crystal; symmetry; method; remark; heat of formation [eV per atom]
PtZnAg2; #99; RPA@r²SCAN; -; -0.2
potassium calcium bromide; #63; SCAN; doubtful: it includes the strain energy of another functional's geometry; -2.3
barium fluorotitanate; #225; PET-MAD-S 1.6 (machine-learned potential); -; -3.9
Ti8Si5C; #82; optB88-vdW; doubtful: it includes the strain energy of another functional's geometry; -0.6
Rb3SeO4H; P-43m; r²SCAN+D4; -; -1.3
AgHg2GaS4; I-42m; DFT (PBEsol); -; -0.4
TiVW; #129; MACE-MPA-0 (machine-learned potential); -; 0.0
CsLaSeTe; R3m; DFT (PBEsol); -; -1.6
K4BaSnSe2Te2; #6; DFT (PBEsol); -; -1.0
Al2STe2; Imm2; DFT (PBEsol); -; -0.6
K2CuAs; #63; PET-OMat-S (machine-learned potential); -; -0.4
ordered Cd0.25Zn0.75O; #38; SevenNet-0 (machine-learned potential); -; -1.3
ZrTi2S3H3Br3; #8; DFT (LDA); -; -1.3
ScInS2; #160; DFT (r2SCAN); -; -1.5
Ti2ZrMoN4; #187; DFT (r2SCAN); -; -1.3
CsCu2BiCl6; #148; DFT (r2SCAN); -; -1.2
Zn3Pb3Se5Te; #156; DFT (LDA); doubtful: it includes the strain energy of another functional's geometry; -0.4
TaNbAsP; Pmm2; DFT (LDA); doubtful: it includes the strain energy of another functional's geometry; -0.9
HgMg4S2Te3; #160; DFT (r2SCAN); -; -1.0
Sc2Rh4CuPtB2; I4/mmm; mBEEF; -; -0.7
Fr2K6Te3Se; #42; SCAN; doubtful: it includes the strain energy of another functional's geometry; -1.1
PbCd2SeS2; Cm; DFT (LDA); doubtful: it includes the strain energy of another functional's geometry; -0.5
CsRbAgCl7; #119; DFT (LDA); doubtful: it includes the strain energy of another functional's geometry; -1.2
MgAlIn2; #119; DFT (LDA); -; 0.0
Hf2TaMoS4Se4; #12; rVV10; not the ground state; -1.1
Mg6ZrS8; Fm-3m; DFT (r2SCAN); -; -1.7
MgGa2SnO6; #146; DFT (PBEsol); -; -2.0
CsKWO2F4; #8; r²SCAN+D3(BJ)-ATM; -; -2.8
Al2CTe; #122; rSCAN; doubtful: it includes the strain energy of another functional's geometry; -0.3
RuLiO3; #47; DFT (PBEsol); -; -1.2
SrScZn2Ga2; P-3m1; TM; doubtful: it includes the strain energy of another functional's geometry; -0.5
ZnTaPt2; #25; r²SCAN-L; -; -0.5